SrCa3Mg in Pm-3m, Y substituting for Sr, 1 in 6 by PBEsol -> ⟨d⟩ from the doped site to its 14 NNs 3.786 angstrom, per-atom volume change ΔV/V0 -1.739 %
PtAl2In2Ga in P-4m2, tetragonal by r²SCAN -> S-wave velocity of the polycrystalline material 1.952 km/s, Debye temperature (elastic) 239.0 K
Hf4GeSi in P4/mcc, tetragonal by r²SCAN -> E_f -0.8 eV atom⁻¹
NaCrSe2 in P-3m1, trigonal, neutral selenium vacancy (VSe), 36-atom supercell, referenced to the pure elements by r²SCAN+rVV10 -> defect formation energy 3.2 eV
Hf2N2Se in Immm, orthorhombic by HISS -> calculated largest energy gap near the Fermi level 3.496 eV, calculated energy of the lowest unoccupied state relative to the highest occupied state 3.496 eV
(010) Sr2PdAuIn4 surface in Amm2, orthorhombic, thickness t = 9.1 Å by MACE-MPA-0 (machine-learned potential) -> surface energy σ 0.7 J m⁻²
NbO in Pm-3m, cubic, carbon substitutional on oxygen (CO), 1 out of 12 by HSE06 -> electronic DOS in a window of about ±0.4 eV centered on the Fermi energy 0.209 states/eV per atom
Sr6PtBi2 in P-62m, hexagonal, potassium substitutional on strontium (KSr) (11-fold site), 1 out of 18 by PBEsol -> electronic DOS in a window of about ±0.4 eV centered on the Fermi energy 0.616 states/eV per atom